First-principles data

Within scalar-relativistic CCSD(T), an isolated neutral C–Ir atom pair (zero of energy at infinitely separated atoms, lowest electronic state obtained) (remark: not checked against measurements; lacks spin-orbit coupling, which matters here) is found to have an interaction energy at a separation of 0.8 Å of 123.0 eV, an interaction energy at a separation of 0.9 Å of 67.37 eV, an interaction energy at a separation of 1 Å of 35.45 eV, an interaction energy at a separation of 1.1 Å of 16.79 eV, an interaction energy at a separation of 1.2 Å of 5.768 eV and an interaction energy at a separation of 1.3 Å of -0.676 eV.
*N₂H₄ → *NH₂NH + *H on NH*-precovered Ru(0001), 9.8 NH* nm⁻² (simulation cell of 1.02 nm² in the surface plane) was studied in harmonic transition-state theory on rev-vdW-DF2 (remark: this method missed its lab check on clean surfaces' barriers; the layer rearranges into a higher form than its reference, and a lower one may exist), where its log10 of the forward rate constant in s⁻¹ at 200 °C equals 3.9, its log10 of the forward rate constant in s⁻¹ at 300 °C equals 5.5, its log10 of the forward rate constant in s⁻¹ at 400 °C equals 6.7, its log10 of the reverse rate constant in s⁻¹ at 300 °C, per site at unit coverages equals 8.8 and its decadic logarithm of the reactive sticking coefficient at 300 °C in the absence of blocking by the layer equals -5.3.
Within optB86b-vdW on r2SCAN geometries, Cu_Al in Ti₂AlC (titanium aluminum carbide) (space group P6₃/mmc, No. 194) (remark: not checked against measurements) is found to have a dissolution energy of Cu with elemental bulk Cu and Al as reference states of 1.45 eV.
gaseous SiBr⁻ (triplet, anion of: bromosilylidyne radical) was studied in ωB97X-D3(BJ), where its zero point energy (ZPE) equals 0.019 eV and its harmonic wave number ν̃_harm equals 303 1/cm.
Within r2SCAN+rVV10, H2 adsorbed on amorphous SiO2 with 4.1 OH per nm², carrying the product of Ru(chd)(CO)3 → Ru(chd)(CO)2* + CO (lateral cell area: 1.45 nm²) (remark: not checked against measurements; one patch of a glass that a learned potential made; the precursor's own reaction is doubtful; the slab has a lower form) is found to have a non-dissociative adsorption energy (negative if bound) of -0.01 eV.
Within DFT (PBEsol), antipolar o-Hf₀.₅Zr₀.₅O₂ (Pbca) with Si substituted at 6.25% of the cation sites (+2% biaxial strain relative to the polar phase's (001) plane, lowest-energy orientation for this phase, one Hf₁₅Zr₁₅Si₂O₆₄ SQS cell) (remark: not checked against measurements) is found to have a total energy referenced to the monoclinic film of 109.9 meV per formula unit.
The ligand transfer F* + AlCl2(CH3) → Cl* + AlFCl(CH3), which hands Cl to the added Al atom (originally bonded to 5 F) on α-AlF₃(01-12) decorated with a single added AlF₃ unit (lateral cell area of 1.92 nm²) was studied in r2SCAN+rVV10 (remark: not checked against measurements), where its adsorption energy before reaction (negative if bound) equals -2.81 eV, its energy change of reaction, separated reactants to products after desorption equals 0.31 eV, its ΔE_rxn (separated reactants → adsorbed products, before desorption) equals -1.60 eV, its desorption energy of the product molecule equals 1.90 eV and its reaction energy with the surface in its lowest-energy configuration found, separated reactants to separated products equals 0.07 eV.
the reaction CH3CH2CH2* → CH3CHCH2* + H* on Co/Si-terminated CoSi(100) was studied in rev-vdW-DF2 (remark: not checked against measurements), where its energy of reaction with all species adsorbed separately equals 0.10 eV.
initially bare wurtzite ZnO(10-10), after replacing 3.0 O per nm² by S (1.34 nm² cell) was studied in r2SCAN+rVV10, where its energy of the slab's highest occupied electronic state, with the vacuum level at zero equals -6.02 eV and its lowest unoccupied state of the slab, referenced to the vacuum level equals -5.00 eV.
Within r2SCAN meta-GGA, the jump of one solute Cr atom into a neighboring Ta vacancy in Ta (tantalum metal) (space group Im-3m, No. 229) (d = 2.86 Å, Δ(x, y, z) = (0.5, 0.5, 0.5) in fractional coordinates) (remark: not checked against measurements) is found to have a migration energy Em of 0.83 eV.
Within r2SCAN+rVV10, an isolated slab with 5 metal-atom layers built from bulk P21/c ZrO₂ in the (111) orientation (3 NH₃(ads) per side per cell, cell area 49 Å²) (remark: not checked against measurements; sensitive to the arrangement of H) is found to have an absolute value of the vacuum-level discontinuity across the film of 0.00 eV and a Δ(E_vac − E_VBM) relative to the bare film (bulk VBM, mean of the two faces) of -2.68 eV.
Within HISS, a Ga dangling bond (backed by three N) with added OH near the interface of Al2O3 on Al0.25Ga0.75N(0001) (depth 0.8 Å in the Al₀.₂₅Ga₀.₇₅N, Ga-polar (0001) face against Al₂O₃, interface 1) (remark: one site in one model; the site was built around H, so may be tight; a lower structure may be missing; the passivant also bonds to other atoms; not checked against measurements) is found to have a passivation reaction energy (negative if exothermic) exchanging atoms with O2 molecules and H2 molecules (Fermi level at mid-gap of Al0.25Ga0.75N) of -3.11 eV and a passivation reaction energy (negative if exothermic) from H2O, releasing 1/2 H2 (Fermi level at mid-gap of Al0.25Ga0.75N) of -0.35 eV.
Within harmonic transition-state theory on rev-vdW-DF2, the loss of one H atom from adsorbed BHF to the Ir(211) surface, leaving BF* and H* (remark: this method missed its lab check on barriers; the saddle is mainly another motion than the bond's breaking) is found to have a log10 of the forward rate constant in s⁻¹ at 200 °C of 12.5, a log10 of the forward rate constant in s⁻¹ at 300 °C of 12.5, a log10 of the forward rate constant in s⁻¹ at 400 °C of 12.6 and a log10 of the reverse rate constant in s⁻¹ at 300 °C, per site at unit coverages of -0.8.
Within HSE06 hybrid DFT, a near-interface Si dangling bond with three Si back-bonds at HfSiO₄/Si(001) (0.6 Å into the Si from interface 1, the upper (001) face of Si against HfSiO4, total charge 0, reaction: Si• + H2O → Si-OH + H) (remark: one path at one site in one model; the released atom ends up bonded, not free; an end point may not be fully relaxed; more than one step, with one saddle converged; not checked against measurements) is found to have an energy of the transition state with respect to the neutral dangling bond plus free H₂O of 0.79 eV.
An In atom (bonded to 5 O at 2.07 to 2.17 Å) in amorphous indium-zinc oxide (1:3 In:Zn) (melt-quench model no. 2, without defects) was studied in r2SCAN meta-GGA (remark: such values missed their lab check, which had only other elements; a learned potential made the glass), where its ¹¹⁵In NQCC (C_Q) equals -141 MHz and its η (EFG) equals 0.65.
the gas-phase reaction SiH3OCH3 → SiH3O + CH3 was studied in ωB97M-V//PBE0-D3(BJ) (remark: not checked against measurements), where its ΔHr(T = 298 K) equals 388.3 kJ mol⁻¹.
Within rev-vdW-DF2, adsorbed CHC on the Si/Ti-terminated (0001) surface of Ti₅Si₃ (simulation cell of 1.44 nm² in the surface plane) (remark: the program warned about an electronic state) is found to have a mean Bader partial charge summed over each adsorbate, at 5.6 adsorbates per square nanometer of -2.08 e, a work function Φ at 6.9 nm⁻² of 4.16 eV and a mean Bader partial charge summed over each adsorbate, at 6.9 adsorbates per square nanometer of -2.03 e.
the reaction 3 Ir(acac)3(g) + 5/2 Si2H6(g) → Ir3Si5(s) + 9/2 CH3CHCH2(g) + 9 CH2CO(g) + 9/2 C2H4(g) + 9/2 CO2(g) + 15/2 H2(g) (acac: acetylacetonate) was studied in rev-vdW-DF2 (remark: this method missed its lab check, putting depositions too far uphill), where its reaction energy (electronic) equals 9.09 eV, its ΔrG at 200 °C, pi = 1 bar for every gas equals -10.97 eV, its ΔrG at 300 °C, pi = 1 bar for every gas equals -14.71 eV and its ΔrG at 400 °C, pi = 1 bar for every gas equals -18.41 eV.
an isolated pair of neutral Mo and Sb atoms (lowest electronic state found, relative to the separate atoms) was studied in scalar-relativistic ωB97M-V (remark: not checked against measurements), where its interaction energy at a separation of 2.4 Å equals -1.624 eV.
Within RPBE//rev-vdW-DF2, Si(CH₃)(CHCH₂)(ads) → SiCHCH₂(ads) + CH₃(ads) on Cu(111) is found to have a forward activation barrier from the adsorbed reactant of 1.07 eV.
an isolated neutral Ru–Pb atom pair (lowest state identified, spin-unrestricted SCF) was studied in scalar-relativistic CCSD(T) (remark: unlike r2SCAN's), where its difference between the numbers of majority- and minority-spin electrons at 1 Å equals 0.00, its difference between the numbers of majority- and minority-spin electrons at 1.1 Å equals 0.00 and its difference between the numbers of majority- and minority-spin electrons at 1.2 Å equals 0.00.
The band of the Ge-H stretch of GeH bonded to three Ge (3 modes per cell) at the reacting site after the step Si2H6(g) → Si2H5* + H* (at two bonded surface atoms (bare Ge and bare Ge)) on otherwise H-terminated Ge(110) (lateral cell size 1.4 nm²) was studied in rev-vdW-DF2 (remark: the product may have lower forms), where its mean bond length ⟨r⟩ of the stretching bonds equals 1.558 Å.
gaseous Mo(NH2) (name: amidomolybdenum) was studied in ωB97M-V//ωB97X-D3(BJ) (remark: a structure keeps a stray imaginary mode), where its ground-state multiplicity equals 6.
Within PBEsol + dilute-defect thermodynamics, TiSi₂ (titanium disilicide) (space group Cmcm, No. 63) (Ti-rich by 0.2 at.%) (remark: the same calculation in r2SCAN missed its lab check on diffusion in compounds; a lower path may exist) is found to have an apparent activation energy of b-axis diffusion at 300 °C, Ti vacancy mechanism, formation plus migration of 9.39 eV, a total effective activation energy along b for diffusion by vacancy pairs (divacancies) at 300 °C, formation plus migration of 6.03 eV and an effective activation energy for diffusion via Ti interstitials along the b axis at 300 °C (formation + migration) of 6.67 eV.